Simulation summary

We ran r2SCAN, with HSE06's ε∞ on BaNd2CoO5 (Immm) and found that its maximum zone-center phonon frequency with LO-TO splitting is 747 1/cm.
We ran r2SCAN+U, with HSE06's ε∞ on NiZr(BO3)2 (R-3) and found that its maximum zone-center phonon frequency with LO-TO splitting is 1391 1/cm.
We ran r2SCAN, with HSE06's ε∞ on BaNd2NiO5 (Immm) and found that its maximum zone-center phonon frequency with LO-TO splitting is 719 1/cm.